Calculated properties

Ni3Si (space group Pm-3m), Si on Ni's site paired with one Ni vacancy / RPBE (remark: not checked against measurements; uses lower magnetic states in which it wasn't relaxed) / pair binding energy for Ni vacancy and Si on Ni's site (positive = bound) 0.13 eV
wurtzite cadmium sulphide, As_{Cd} center, under the most favourable growth conditions for the dopant, Δμ_As = 0 eV and Δμ_Cd = -1.25 eV relative to the elemental phases / r2SCAN+rVV10 with HSE06 band edges (remark: not checked against measurements) / charge-state +2 formation energy (EF at the VB maximum) -0.24 eV / charge-state +1 formation energy (EF at the VB maximum) 0.02 eV / charge-state 0 formation energy (EF at the VB maximum) 1.89 eV / charge-state -1 formation energy (EF at the VB maximum) 4.33 eV / defect formation energy at mid-gap 1.13 eV
Si(100)-(2×1) with one OH and one H coadsorbed on each dimer in a non-alternating arrangement along the row, reacted benzaldehyde (inserted into a surface Si-Si bond), adsorbed at an areal density of 0.85/nm² / r2SCAN on r2SCAN+rVV10 geometries (remark: other products may be lower) / adsorbate-induced vacuum level shift relative to the adsorbate-free surface -0.01 eV
aqueous-phase hydrolysis of the Si-O linkage by water in the Si(OH)3-OSiH3 cluster representing SiO2, alternative associative route rather than the lowest found, in neat water with 2 additional explicit waters / LC-ωPBE-D3(BJ)/SMD//B3LYP-D4 (remark: this method missed its lab check) / activation free energy at 25 °C (largest rise from the reactants or any earlier minimum) 96.3 kJ/mol
gas-phase reaction BMe2(OiPr) → BHMe2 + Me2CO / CCSD(T)//PBE0-D3(BJ) (remark: not checked against measurements) / ΔH(298 K) of reaction 197.0 kJ/mol
(0001)-oriented β-Si3N4 with surface concentrations of 6.0 × 10¹⁴ NH2/cm² and 6.0 × 10¹⁴ NH/cm², C atom (in C7H13HfN2; bonded to 3 H and N; one of 2 alike) of the adsorbed product of the step N-Hf(C5H5)(NMe2)2* + NH3 → N-Hf(C5H5)(NH2)(NMe2)* + HNMe2 (earlier: HfCp(NMe2)3 binds at N-H and loses NMe2 as HNMe2), adsorbed at an areal density of 0.67/nm² / HSE06 ΔSCF on r2SCAN+rVV10 geometries (remark: its lab check passed, but had no case like this; the product may have lower forms) / C 1s core-level binding energy (CLBE, from the surface's pre-adsorption vacuum level, aligned to one measured peak) 289.73 eV
amorphous In-Ga-Zn oxide (In:Ga:Zn = 4:1:1), H atom (neighbours In at 1.91 Å (which has 4 O), In at 2.04 Å (6 O); nearest O at 2.58 and 2.59 Å) at interstitial H (charge -1; as H on metal; nearest metals In at 1.9 Å, In at 2.0 Å, Ga at 2.8 Å, In at 3.0 Å and In at 3.1 Å) / LAK on r2SCAN geometries (remark: such values missed their lab check, which had only other elements; a learned potential made the glass; usually not the lowest form at this charge) / C_Q(²H) 0.035 MHz / asymmetry ηQ of the quadrupole coupling tensor 0.50
amorphous HfO2 with 6.7 F per nm², reaction Hf(C2H5)2* + F* + C2H6(g) → Hf(C2H5)3* + HF(g) at a top Hf atom (originally bonded to 5 F and 1 O), 1.19 nm² cell / ωB97M-V//r2SCAN+rVV10 (remark: not checked against measurements; a state may be metastable; one patch of a glass that a learned potential made; the surface is metastable, as it has a lower form) / ligand uptake energy (negative = exothermic) 2.77 eV
amorphous Al2O3 with 7.2 OH per nm², reaction [C4H11O3Si]* + Mo(CO)6 → [C4H11O3Si]Mo(CO)5* + CO at a full inhibitor layer of butyltrihydroxysilane (bound by Si(nBu)(OH)3 + OH* → SiC4H11O3* + H2O; 3.6 per nm²), less one molecule per cell,, 1.11 nm² cell, gas at 10 Pa / transition-state theory on HSE06-D3(BJ)//r2SCAN+rVV10 (remark: not checked against measurements; one patch of a glass that a learned potential made; the reference layer relaxed to a lower form; the slab has a lower form; with estimated vibrations) / Arrhenius parameter Ea for the rate constant from the adsorbed state at 250 °C 1.39 eV / base-10 logarithm of the unimolecular rate constant from the adsorbed state in s⁻¹ at 250 °C -0.8 / log10 kr (reverse reaction, kr in s⁻¹) at 250 °C 7.4 / log10 of the reactive sticking probability at 250 °C -10.8
a-SiO2 surface at a coverage of 4.1 OH/nm², band of the Si-O stretch of OH bonded to Si (mixed with the motion of the slab's own bonds; 3 modes per cell) at the reacting site before the step O-H* + Si(nPr)(OMe)3 → O-Si(nPr)(OMe)2* + MeOH, lateral cell size 1.5 nm² / PBEsol (remark: not checked against measurements; one small patch, and a learned potential made the glass; less sure, as it couples to atoms that were held; rough, from few k-points) / in-plane IR intensity per cell (x + y) 490 km/mol
(La, Y)-codoped ZrO2 in the antipolar Pbca structure (3.12% and 3.12% cation substitution, respectively, with compensating vacancies at 1.56% of O sites), no applied stress, one SQS realization with cell contents Zr30LaYO63 / r2SCAN+rVV10 / CN_eff(La) 6.3 / mean La bond length 2.404 Å / CN_eff(Zr) 6.7 / mean Zr bond length 2.147 Å / CN_eff(Y) 6.8 / mean Y bond length 2.269 Å
I atom transfer from adsorbed SiHI2 to the Si-terminated Mo3Si(110) surface, leaving SiHI* / r2SCAN+rVV10//rev-vdW-DF2 (remark: the same calculation in rev-vdW-DF2 missed its lab check) / activation energy from the adsorbed reactant 0.22 eV
isolated neutral Rb–Mo diatomic system, lowest-energy electronic solution found, vs. two non-interacting atoms / scalar-relativistic r2SCAN (remark: not checked against measurements; the basis may hold a barely bound electron too tightly) / potential energy of interaction with the atoms 0.35 Å apart 6435.6 eV
the gas-phase reaction SiCl3Br → SiCl3 + Br / a collision-limit estimate on PBE0-D3(BJ) (remark: not checked against measurements) / upper bound on log10(k∞/s⁻¹) at 200 °C -23.9 / upper bound on log10(k∞/s⁻¹) at 300 °C -16.8 / upper bound on log10(k∞/s⁻¹) at 400 °C -11.8
unpassivated MgO(100) surface, reaction Mg* + ZrCl4(g) → [1 Zr in Mg's place, with 2 Cl adsorbed]* + MgCl2(g) at a top Mg atom (originally bonded to 5 O), lateral cell area of 1.41 nm² / r2SCAN+rVV10 (remark: not checked against measurements) / reaction energy for the conversion step -1.10 eV
amorphous InGaZnO4 generated with a cooling rate of 3 K/ps, Ga atom (neighbours O at 1.79, 1.80 and 1.85 Å; H at 1.68 Å; nearest metal Zn at 2.96 Å; 1.64 Å from the defect) at an O vacancy holding one H (charge +1; as H on metal; the missing O was bonded to 2 In, 1 Ga and 1 Zn; nearest metals Ga at 1.6 Å, Zn at 2.0 Å, In at 2.2 Å, In at 2.6 Å and Zn at 3.3 Å) / r2SCAN ΔSCF (remark: not checked against measurements; a learned potential made the glass; without the cell's charged background, about 0.2 eV higher per unit of positive charge) / ΔEB(Ga 2p) with respect to the pristine-film Ga average 0.37 eV
rock salt AlN with Be on 8.33% of the cation sites and O on 8.33% of the anion sites, stress-free, one quasi-random Al44Be4N44O4 cell / HSE06 on r2SCAN+rVV10 geometries (remark: this method missed its lab check) / theoretical VBM–CBM gap (counting any defect levels) 6.16 eV
interstitial B at the metastable form of the coincidence interface of Si-terminated NiSi2(111) with O-terminated α-quartz SiO2(0001), one solute atom per 0.88 nm², matched at 7:4 surface cells, rotated by 19.1°, SiO2 strained by 2.4% and 2.4% / PBEsol (remark: not checked against measurements; an idealized interface, with no sites tried inside the SiO2; the partner has distorted; the clean interface may be only metastable) / minimum segregation energy over all sites, referenced to an interstitial site in bulk NiSi2 (negative = attractive) -3.25 eV
a-InGaZnO (In:Ga:Zn = 3:1:1), In atom (bonded to 6 O; 2.67 Å from the defect) at interstitial H (charge -1; as a hydroxyl; nearest metals In at 2.7 Å, In at 2.7 Å, In at 2.9 Å, In at 3.0 Å and Ga at 3.0 Å) / HSE06 on r2SCAN geometries (remark: such values missed their lab check, which had only other elements; a learned potential made the glass; metals trap two of the electrons, and in HSE06 such forms are almost never as stable as charge +1) / C_Q(¹¹⁵In) -89 MHz
gas-phase reaction BCl3(PH3) → BCl3 + PH3 / ωB97M(2)//PBE0-D3(BJ) (remark: this method missed its lab check) / bond-breaking enthalpy at 298 K 21.3 kJ/mol
hydroxylated wurtzite ZnO(0001) (5.6 bridging OH nm⁻²), reaction O-H* + GaEt3 → O-GaEt2* + C2H6 (first ligand exchange), 1.08 nm² slab cell / transition-state theory on rev-vdW-DF2//r2SCAN+rVV10 (remark: r2SCAN+rVV10 missed its lab check on barriers; the polar slab has an unscreened field) / log10 k (s⁻¹) for barrier crossing starting from an intermediate, 100 °C 1.3 / log10 k (s⁻¹) for barrier crossing starting from an intermediate, 200 °C 3.7 / log10 k (s⁻¹) for barrier crossing starting from an intermediate, 300 °C 5.3 / log10 k (s⁻¹) for barrier crossing starting from an intermediate, 400 °C 6.4
CsCl-type MgPd (space group Pm-3m), r2SCAN structure / r2SCAN + Boltzmann transport with a constant mean free path (remark: not checked against measurements; the lattice has imaginary phonons at 295 K in one or more functionals) / orbital MR (B ⊥ I, Bλ = 100 T nm, three-axis average) 1.8 % / orbital MR (B ⊥ I, Bλ = 1000 T nm, three-axis average) 30 % / orbital Δρ/ρ (B ∥ I, three-axis average, Bℓ = 100 T nm) 0.15 % / orbital Δρ/ρ (B ∥ I, three-axis average, Bℓ = 1000 T nm) 1.7 %
C2H2 on Rh(111) with 3.0 preadsorbed CHC per nm², simulation cell of 1.01 nm² in the surface plane / optB88-vdW//rev-vdW-DF2 (remark: the same calculation in rev-vdW-DF2 missed its lab check on clean surfaces) / adsorption energy (negative values indicate binding) -2.54 eV / ΔE_ads relative to the clean surface (positive = weaker adsorption) 0.18 eV
amorphous Ga-Zn-O with Ga:Zn = 5:1, O atom (bonded to 2 Ga and 1 Zn at 1.86 to 1.95 Å), melt-quench model no. 1, without defects / r2SCAN with semicore states (remark: such values missed their lab check; a learned potential made the glass) / ¹⁷O QCC (C_Q) 4.42 MHz
gaseous WH2F3⁻, singlet, anion of: trifluorodihydridotungsten / B2GP-PLYP-D3(BJ)//ωB97X-D3(BJ) (remark: a ground state's spin is unsure) / relative electronic energy of the triplet (singlet = 0) 0.06 eV
Ta2N (ditantalum nitride) (space group P-31m, no. 162), one F atom captured by the Ta monovacancy, fluorine with 3 Ta and 3 N in its coordination shell / RPBE on rescaled r2SCAN geometries (remark: not checked against measurements) / ZPE-uncorrected E_bind(F_i–vacancy) with attraction taken as positive 2.56 eV / F–vacancy binding energy (relative to interstitial F, positive for attraction, with r2SCAN ZPE correction) 2.59 eV
PtTe (space group R-3m), r2SCAN structure / r2SCAN + SOC + Boltzmann transport with a constant mean free path (remark: not checked against measurements; without dispersion, so weakly bound layers or chains may lie too far apart) / orbital MR (B ⊥ I, Bλ = 100 T nm, three-axis average) 0.54 % / orbital MR (B ⊥ I, Bλ = 1000 T nm, three-axis average) 23 % / orbital Δρ/ρ (B ∥ I, three-axis average, Bℓ = 100 T nm) 0.46 % / orbital Δρ/ρ (B ∥ I, three-axis average, Bℓ = 1000 T nm) 22 %
SiMe3(NEt2) adsorbed on bare α-MoO3(010), coverage 0.77 per nm², reacted: its Si on 1 O, rearranged, and in the adsorbate 1 Si-C bond opened and 1 C-N bond formed / rev-vdW-DF2//r2SCAN+rVV10 (remark: not checked against measurements; electrons probably enter the slab's conduction band, so it's sensitive to the cell and method; other products may be lower) / reactive chemisorption energy, gas-phase reference (negative = exothermic) -2.36 eV
H-terminated Si(001)-(2×1) apart from the reaction site, with one subsurface Ge atom directly below the reaction site, reaction Si2H6(g) → SiH3* + SiH3* (dissociative adsorption) at the two atoms of one dimer (bare Si and bare Si), 2.36 nm² slab cell / r2SCAN+rVV10 / Si-Si distance at the transition state (a bond that the reaction forms, shorter of two) 2.83 Å / Si-Si distance at the transition state (a bond that the reaction forms, longer of two) 3.28 Å / d(Si–Si) at the TS (bond cleaved) 2.45 Å / lower bound on ν‡ (imaginary mode, absolute value) 124 1/cm
interstitial F at the Σ5 (210)[001] STGB in CaF2-type NiSi2, 1 solute atom per 1.30 nm² / PBEsol (remark: not checked against measurements; the cut leaves faces that lie above the crystal's plain ones) / free-surface minus interface segregation energy per solute atom (Rice-Wang, negative = embrittling), with the most stable site on either fracture surface -1.96 eV
gaseous H2Se, name: hydrogen selenide / B2GP-PLYP-D3(BJ)//ωB97X-D3(BJ) / ionization energy without geometry relaxation 9.72 eV
a-InGaZnO (In:Ga:Zn = 3:2:1), In atom (with a share of the trapped electrons; neighbours O at 2.16, 2.18, 2.20, 2.22 and 2.33 Å; nearest metal Zn at 3.13 Å; 1.8 Å from the defect) at an O vacancy (charge 0; the missing O was bonded to 2 In and 1 Ga; nearest metals In at 1.7 Å, In at 1.8 Å, Ga at 2.4 Å, In at 3.0 Å and Ga at 3.4 Å) / LAK ΔSCF on r2SCAN geometries (remark: not checked against measurements; a learned potential made the glass) / ΔEB(In 3d) with respect to the pristine-film In average -0.33 eV